Computed values

When Mo2As2P [Amm2] is calculated with HISS (remark: doubtful: it includes the strain energy of another functional's geometry), the energy relative to the Imm2 order with 30% unlike pairs is -72.03 meV/atom.